We ran G0W0 from r2SCAN on orthorhombic cesium copper oxide (CsCuO2) (space group No. 63) (start: r²SCAN) and found that its direct QP gap minus fundamental QP gap (G_0W_0 from r2SCAN) is 0.30 eV.
We ran G0W0 from r2SCAN on chalcopyrite cadmium tin phosphide (space group No. 122) (start: r²SCAN) and found that its direct QP gap minus fundamental QP gap (G_0W_0 from r2SCAN) is 0.00 eV.
We ran G0W0 from r2SCAN on orthorhombic calcium titanate (space group No. 62) (start: r²SCAN) and found that its direct QP gap minus fundamental QP gap (G_0W_0 from r2SCAN) is 0.00 eV.
We ran G0W0 from r2SCAN on MgZn2Se3 (space group Cc) (start: r²SCAN) and found that its direct QP gap minus fundamental QP gap (G_0W_0 from r2SCAN) is 0.00 eV.
When lithium niobite (LiNbO2) (start: r²SCAN) is calculated with G0W0 from r2SCAN, the direct QP gap minus fundamental QP gap (G_0W_0 from r2SCAN) is 0.00 eV.